PBEsol gives SnReS2Te2 (space group P3m1) (remark: doubtful: it includes the strain energy of another functional's geometry) a formation energy per atom of -0.07 eV per atom.
PBE+D3(BJ) gives AlB3N3P (space group Pmm2) a formation energy per atom of -0.53 eV per atom.
rVV10 gives the vanadium tantalum carbide V2Ta3C5 (space group C2/m) (remark: doubtful: it includes the strain energy of another functional's geometry) a formation energy per atom of -0.47 eV per atom.
PBE+D3(BJ) gives the niobium vanadium oxide NbVO4 (space group P-6m2) a formation energy per atom of -2.08 eV per atom.